{"compound": "orthorhombic AgC₄N₃ (silver tricyanomethanide)", "space_group": "Ima2", "method": "rVV10", "remark": "doubtful", "electron effective mass [m_e]": 3.25}
{"compound": "orthorhombic Bi₃AgO₄Br₂", "space_group": "Amm2", "method": "DFT (PBEsol)", "electron effective mass [m_e]": 0.40}
{"compound": "cubic Cd₃MgSe₄", "space_group": "P4̄3m", "method": "r2SCAN meta-GGA", "electron effective mass [m_e]": 0.14}
{"compound": "NaLiBeGeSe4", "space_group": "I-4", "method": "HSE06 hybrid DFT", "electron effective mass [m_e]": 0.67}
{"compound": "monoclinic Sr₅N₂SeS", "space_group": "Cm", "method": "r2SCAN meta-GGA", "electron effective mass [m_e]": 0.30}
{"compound": "MgHgZnTe3", "space_group": "Cm", "method": "DFT-LDA", "electron effective mass [m_e]": 0.06}
{"compound": "monoclinic RhBiBr₆", "space_group": "C2", "system": "2D form, 1L nanosheet", "method": "HISS", "electron effective mass [m_e]": 2.73}
{"compound": "monoclinic GeBiSbTe₄", "space_group": "C2/m", "method": "rev-vdW-DF2", "electron effective mass [m_e]": 0.09}
{"compound": "orthorhombic MgCaSrP₂", "space_group": "Cmc2₁", "method": "r2SCAN+D3(BJ)", "electron effective mass [m_e]": 0.36}
{"compound": "tetragonal AlHgCdCuS₄", "space_group": "I4̄", "method": "TASK", "electron effective mass [m_e]": 0.24}
{"compound": "rhombohedral LaCaPTe", "space_group": "R3m", "method": "HSE06 hybrid DFT", "electron effective mass [m_e]": 0.36}
{"compound": "monoclinic Ga₃InSe₄", "space_group": "Cm", "system": "2D form, 1L nanosheet", "method": "DFT-LDA", "electron effective mass [m_e]": 0.15}
{"compound": "tetragonal Zn₂HgSSe₂", "space_group": "I4̄m2", "method": "r2SCAN meta-GGA", "electron effective mass [m_e]": 0.09}
{"compound": "rhombohedral CsClF₆", "space_group": "R3̄", "method": "DFT-LDA", "electron effective mass [m_e]": 2.52}
{"compound": "monoclinic PbSnLa₄O₁₀", "space_group": "P2/m", "method": "DFT (PBEsol)", "electron effective mass [m_e]": 0.39}
{"compound": "monoclinic In₃P₂As", "space_group": "C2", "method": "PBEsol+D3", "remark": "doubtful: the gap is so narrow that the bands may be inverted", "electron effective mass [m_e]": 0.02}
{"compound": "triclinic Ga₃AlP₂As₂", "space_group": "P1̄", "method": "DFT-LDA", "electron effective mass [m_e]": 0.20}
{"compound": "monoclinic Mo₂WSe₄Te₂", "space_group": "Cm", "system": "2D form, N = 2 layers", "method": "r2SCAN+D3(BJ)", "electron effective mass [m_e]": 0.52}
{"compound": "GaNbO4", "space_group": "P2/c", "method": "LAK", "electron effective mass [m_e]": 1.12}
{"compound": "monoclinic TaOI₂", "space_group": "C2/m", "method": "rVV10", "electron effective mass [m_e]": 0.84}
{"compound": "SnGeSe4", "space_group": "C2/c", "method": "r2SCAN+D3(BJ)", "remark": "doubtful", "electron effective mass [m_e]": 0.33}
{"compound": "tetragonal BiSbO₄ (bismuth antimonate)", "space_group": "I4₁/a", "method": "DFT (PBEsol)", "electron effective mass [m_e]": 0.74}
{"compound": "monoclinic ScNbO₄ (scandium niobate)", "space_group": "C2/m", "method": "HISS+SOC", "electron effective mass [m_e]": 0.98}
{"compound": "monoclinic CaSrBa₂Se₄", "space_group": "P2/m", "method": "r2SCAN meta-GGA", "remark": "doubtful", "electron effective mass [m_e]": 0.41}
{"compound": "FrLiHgSe2", "space_group": "I-4m2", "method": "TASK", "electron effective mass [m_e]": 0.22}
{"compound": "rhombohedral Ga₃AlAu₃CuZr₄", "space_group": "R3m", "method": "r2SCAN meta-GGA", "remark": "doubtful: the gap is so narrow that the bands may be inverted", "electron effective mass [m_e]": 0.27}
{"compound": "monoclinic Ba₂CN₂Br₂", "space_group": "C2/m", "method": "DFT-LDA", "electron effective mass [m_e]": 0.42}
{"compound": "tetragonal SrCsTeF", "space_group": "P4/nmm", "method": "r2SCAN meta-GGA", "electron effective mass [m_e]": 1.02}
{"compound": "monoclinic Sr₂BaTe₃", "space_group": "C2/c", "method": "r2SCAN meta-GGA", "remark": "doubtful", "electron effective mass [m_e]": 0.37}
{"compound": "orthorhombic PdRb₂Br₂ClI", "space_group": "Amm2", "method": "DFT (PBEsol)", "electron effective mass [m_e]": 0.80}
{"compound": "ScSbSe2Te", "space_group": "Cm", "method": "rVV10", "electron effective mass [m_e]": 0.50}
{"compound": "monoclinic Pd₂Ca₂TeSeO₁₂", "space_group": "C2", "method": "HISS", "electron effective mass [m_e]": 2.67}